Simulation summary

| compound | space group | system | functional | result |
|---|---|---|---|---|
| cubic ordered Ba₀.₈₇₅Ca₀.₁₂₅ | Fm3̄m, No. 225 | Li_Ca defect, site fraction 1/4 | PBEsol | density of states within about 0.4 eV of the Fermi level 1.660 states/eV per atom |
| monoclinic CaV₄O₁₀ | Pm, No. 6 | Zr_V defect (site 1 of 4), site fraction 1/8 | r²SCAN | density of states within about 0.4 eV of the Fermi level 0.171 states/eV per atom; largest spin moment on one atom 0.679 μB |
| orthorhombic HfNb₂B₄ | Immm, No. 71 | - | r²SCAN | density of states within about 0.4 eV of the Fermi level 0.167 states/eV per atom |
| trigonal RhCoCu₂Al₆ | P3m1, No. 156 | Hg_Al defect (next to 6 Al, 1 Co, 1 Cu and 3 Rh), site fraction 1/18 | optPBE-vdW | density of states within about 0.4 eV of the Fermi level 0.382 states/eV per atom |